Task: estimate the r²SCAN+U result for MgNiGa4O8 (R3m).
Answer: electron mass (in the ab plane) 0.29 m_e and electron mass (along c) 0.28 m_e

Task: estimate the r²SCAN+rVV10 result for Fr4HgAs2 (R-3m).
Answer: mean Bader basin volume (Fr) 48.3 Å³, mean Bader basin volume (Hg) 36.3 Å³ and mean Bader basin volume (As) 47.8 Å³

Q: What does r2SCAN give for Ni3Cu (R-3m)?
A: The magnetisation is 0.55 T and the spin polarisation at Fermi level is -70 %.

Task: estimate the HSE06 result for Ca3Sn2O7 (Cmc21).
Answer: theoretical least direct gap 4.49 eV, theoretical band gap with spin-orbit coupling 4.45 eV and theoretical least direct gap with spin-orbit coupling 4.49 eV

Q: What does r2SCAN give for La2IrPdC (P4/mmm)?
A: The colour CIELAB (L*) is 77, the colour CIELAB (a*) is 1, the colour CIELAB (b*) is 2 and the colour CIELAB (C*) is 2.

Task: estimate the r2SCAN result for Sr6Zn5Al (Cmmm).
Answer: unscreened plasma energy of free electrons 3.71 eV, least unscreened plasma energy over polarisations 3.61 eV, lowest plasmon 9.49 eV, plasmonic quality −ε1/ε2 at 633 nm 0.58, sunlight absorbed by an opaque piece 33 % and daylight through a 10 nm film 36 %

Task: estimate the r2SCAN result for Y4Ir3Ga16 (P4/mmm).
Answer: reflectance (450 nm) 56 %, reflectance (550 nm) 55 %, reflectance (633 nm) 58 % and reflectance (650 nm) 58 %

Q: What does r2SCAN give for LaMoAsO (P4/nmm)?
A: The shear modulus is 43.9 GPa, the Young's modulus is 116 GPa, the Poisson ratio is 0.32, the density is 7.20 g/cm³, the hydrostatic bulk modulus is 105 GPa and the universal anisotropy index is 1.0.

Task: estimate the r2SCAN result for MgAuZn4 (F-43m).
Answer: states at the Fermi level 0.37 per eV per atom

Q: What does r²SCAN+rVV10 give for the Mössbauer hyperfine parameters of 151Eu in EuGe3I8 (P3m1)?
A: The isomer shift against EuF3 (Eu) is -12.2 mm/s, the quadrupole coupling (Eu) is -5.09 mm/s, the field gradient Vzz (Eu) is -4.05 ×10²¹ V/m² and the field gradient's asymmetry (Eu) is 0.00.

Task: estimate the r2SCAN result for Ba2MgPt4In3 (P-4m2).
Answer: density 9.74 g/cm³

Task: estimate the r²SCAN+rVV10 result for Tl2CaMgCl6 (C2/m).
Answer: volume 26.4 Å³/atom

Q: What does r2SCAN give for Th2Cd3Pb3 (Pmmm)?
A: The colour CIELAB (L*) is 82, the colour CIELAB (a*) is 0.00, the colour CIELAB (b*) is 7 and the colour CIELAB (C*) is 7.

Task: estimate the r2SCAN result for ScCr6Ge6 (Amm2).
Answer: mean Bader basin volume (Sc) 11.5 Å³, mean Bader basin volume (Cr) 11.9 Å³ and mean Bader basin volume (Ge) 19.2 Å³

Task: estimate the r2SCAN result for ZrCrB (P4/nmm).
Answer: bulk modulus 175 GPa

Q: What does r2SCAN give for Ti6InSb2 (P-62m)?
A: The quadrupole coupling size (Sb) is 106 MHz and the highest NQR line (Sb) is 31.7 MHz.

Task: estimate the r²SCAN+rVV10 result for Rb5ZnO2Te (P4/mmm).
Answer: states at Fermi level with spin-orbit coupling 0.10 per eV per atom

Task: estimate the r2SCAN result for Rh3SnB (R-3m).
Answer: absorption of a small sphere in water (400 to 700 nm) 12 μm²/μm³ and absorption of a small sphere in water (700 to 1350 nm) 3.5 μm²/μm³

Task: estimate the r2SCAN result for Ti2Ta4W3 (P-3m1).
Answer: reflectance (450 nm) 47 %, reflectance (550 nm) 47 %, reflectance (633 nm) 48 % and reflectance (650 nm) 49 %

Task: estimate the r²SCAN + spin-orbit coupling result for lithium peroxide (Immm).
Answer: valence spin splitting 0.00 meV, valence spin splitting coefficient α 0.00 eV Å, conduction spin splitting 0.00 meV and conduction spin splitting coefficient α 0.00 eV Å

Q: What does r2SCAN give for VNiP2 (Pnma)?
A: The quadrupole coupling size (Ni) is 9.63 MHz and the highest NQR line (Ni) is 5.11 MHz.

Q: What does r2SCAN give for CaSnSiO5 (C2/c)?
A: The mean Bader basin volume (Ca) is 12.2 Å³, the mean Bader basin volume (Sn) is 9.6 Å³, the mean Bader basin volume (Si) is 2.8 Å³ and the mean Bader basin volume (O) is 14.7 Å³.

Task: estimate the r²SCAN+U result for brownmillerite Sr2Fe2O5 (Pbcm).
Answer: electron mass (along c) 11 m_e, electron mass (along a) 11 m_e and electron mass (along b) 48 m_e

Task: estimate the r2SCAN result for Li2Pd3Al (P-3m1).
Answer: mean Bader charge (Li) 0.85 e, mean Bader charge (Pd) -1.17 e and mean Bader charge (Al) 1.82 e